Q: What does r2SCAN molecular dynamics give for the recoil ejection of HfF5 from the surface of m-HfO2(-111) surface, modified from bare by replacing O with 2 F (10.7 nm⁻²) (kick along the outward normal to the entire HfF5 group with the ligands it shares with neighbours, 2 Hf–F and 3 F–Hf surface bonds, Hf 1.89 Å beneath the top atom, cell area 1.31 nm², 0 K) (remark: not checked against measurements; may be off, as the trajectory didn't conserve energy well; the threshold for a recoil of one of its atoms alone could be quite different)?
A: The ejection threshold energy, Hf leaving as HfF4 is 8.52 eV.

Task: estimate the r2SCAN molecular dynamics result for the recoil ejection of SiF(OH) from the surface of α-quartz SiO2(0001), initially bare and closed by siloxane bridges, with 3.5 HF per nm² added (recoil group: whole SiF(OH), direction: outward normal, Si-O bonds to surface: 2, depth of group's Si below highest atom: 2.08 Å, cell: 1.44 nm², temperature: 0 K) (remark: not checked against measurements; may be off, as the trajectory didn't conserve energy well; the threshold for a recoil of one of its atoms alone could be quite different).
Answer: ejection threshold energy, Si leaving as SiFO(OH) 19.6 eV

Task: estimate the r2SCAN molecular dynamics result for the recoil ejection of SiF from the surface of initially bare Si(100), with buckled dimers (p(2×2)), then modified (added F: 5.1 per nm²) (kick along the outward normal to the group SiF as a whole, which has 3 Si-Si bonds to the surface and whose Si lies 1.51 Å below the highest atom, 1.18 nm² cell at 0 K) (remark: this method missed its lab check on differences between elements' cohesive energies; a weaker kick sends it skimming sideways, and might free it in the end; the threshold for a recoil of one of its atoms alone could be quite different).
Answer: threshold recoil energy 8.03 eV and threshold recoil energy as a multiple of the removal energy without relaxation 1.30

Task: estimate the r2SCAN molecular dynamics result for the recoil ejection of Br from the surface of initially bare Ge(100), with buckled dimers (p(2×2)), then modified (added Br: 4.7 per nm²) (kick along the outward normal to the Br atom, which has 1 Br-Ge bond to the surface and is outermost, 1.28 nm² cell at 0 K) (remark: this method missed its lab check on differences between elements' cohesive energies).
Answer: threshold recoil energy 3.59 eV and threshold recoil energy as a multiple of the removal energy without relaxation 1.17